DFT results

Mn2Co5Pt (P4mm) | DFT-PBEsol | magnetic moment per atom: 1.9 Bohr magnetons per atom
KAlSiO4 (I-4), -0.5% biaxial strain in the (001) plane | r2SCAN0 | calculated direct band gap: 7.475 eV | median optical excitation energy: 16.19 eV
TiSiGe (Fdd2), +2% strain applied along the [100] axis | MACE-MPA-0 (machine-learned potential) | mean atomic volume: 15 Å^3/atom
K3NaAg2SbBi (Imm2) | DFT-PBEsol | conduction-band effective mass: 0.24 m_0
BiNbO4 (I41/a), in the BiVO4 lattice | DFT-HSE06 | calculated energy band gap: 4.0 eV [expt.: unstrained BiNbO4 (phase not stated): band gap 2.6 eV]
Cs3SbF6 (R3), on the lattice of Rb3SbF6 | DFT-r2SCAN | conduction-band effective mass: 1.22 m_0
Ir2Ni (P-3m1) | r2SCAN+rVV10 | DOS within ~0.2 eV of E_F: 1.169 states/eV per atom | ⟨v_F⟩: 4.275 10⁵ m/s
Ag5Al4 (Immm), biaxial ε_∥ = +2.4%, (010) plane | WC | calculated energy band gap: 0.0 eV
HfTiFe3Sb2 (Cm), ordered, space group Cm | DFT-r2SCAN | directional harmonic mean hole mass ⟨1/m_h*⟩⁻¹: 0.571 m_0 | E − E(R3m ordering): 10.89 meV atom⁻¹
Sr4PBiS (I4mm), under 3 GPa | v2-sregTM | directional harmonic mean hole mass ⟨1/m_h*⟩⁻¹: 0.529 m_0
Au12Pb3Sb (Fmm2) | SevenNet-l3i5 (machine-learned potential) | lowest optical phonon frequency at Γ (imaginary shown as negative): 16.85 1/cm
ordered AlP0.8As0.2 (R-3m) | rVV10 (remark: doubtful: it includes the strain energy of another functional's geometry) | heat of formation: -0.3 eV atom⁻¹
Ba3ZrTi2O9 (Pmm2), biaxial ε_∥ = +2%, (010) plane | DFT-r2SCAN | maximum first-shell bond length around oxygen: 2.151 Å | strain perpendicular to the (010) plane: -1.244 %
Mg2V2O7 (P-1) | HISS | calculated energy band gap: 5.4 eV
BaNi4O8 (R-3m) | DFT-PBEsol | magnetic moment per atom: 0.2 Bohr magnetons per atom
Ru4NiSi5 (C2/m) | DFT-r2SCAN | heat of formation: -0.5 eV atom⁻¹